Simulation summary

tetragonal Cl6Cs2InLi [P4/mmm, #123], +2.4% uniaxial strain along [110] by DFT-PBEsol -> unit-cell parameter a 5.188 Å, length of lattice vector c 10.51 Å, density 3.526 g/cc, mean distance to the closest neighbouring atom 2.702 Å, shortest Cs–X distance (X in the first shell) 3.428 Å, maximum first-shell Cs–neighbour separation r_max 3.428 Å
trigonal GaIn3SSe3 [P3m1, #156] by PBE+D3(BJ) -> unit-cell parameter a 3.925 Å, length of lattice vector c 16.45 Å, density 5.168 g/cc, mean distance to the closest neighbouring atom 2.586 Å, shortest S–X distance (X in the first shell) 2.545 Å, maximum first-shell S–neighbour separation r_max 2.545 Å
tetragonal ordered Sn0.5Si0.5O2 [I41md, #109], -0.5% uniaxial strain along [001] by DFT-PBE -> unit-cell parameter a 6.478 Å, length of lattice vector c 5.915 Å, density 5.641 g/cc, mean distance to the closest neighbouring atom 1.821 Å, shortest Sn–X distance (X in the first shell) 2.043 Å, maximum first-shell Sn–neighbour separation r_max 2.062 Å
PbCaZr2O6 [P4/mmm] by DFT-r2SCAN -> unit-cell parameter a 4.133 Å, length of lattice vector c 8.274 Å, density 6.177 g/cc, mean distance to the closest neighbouring atom 2.227 Å
orthorhombic ordered CoP0.5As0.5 [Pmc21, #26], -3.6% biaxial strain in the (001) plane by DFT-PBEsol -> unit-cell parameter a 3.215 Å, cell length b 5.442 Å, length of lattice vector c 5.313 Å, density 7.993 g/cc, mean distance to the closest neighbouring atom 2.224 Å, shortest As–X distance (X in the first shell) 2.272 Å
monoclinic NbO4Y [P2/c, #13] by DFT-PBE -> unit-cell parameter a 5.133 Å, cell length b 5.487 Å, length of lattice vector c 5.339 Å, density 5.458 g/cc, mean distance to the closest neighbouring atom 1.978 Å, cell angle beta (conventional cell) 95.89 deg [measured: NbO4Y (C2/c): density 5.52 g/cm³]
rhombohedral C5Si4Ta2 [R-3m, #166], at 1.5 GPa by rVV10 -> unit-cell parameter a 3.092 Å, length of lattice vector c 45.65 Å, density 7.043 g/cc, mean distance to the closest neighbouring atom 1.966 Å, shortest Si–X distance (X in the first shell) 1.862 Å, maximum first-shell Si–neighbour separation r_max 1.938 Å
hexagonal AsFMo [P-6m2, #187] by PBE+D3(BJ) -> unit-cell parameter a 2.870 Å, length of lattice vector c 12.96 Å, density 6.820 g/cc, mean distance to the closest neighbouring atom 2.450 Å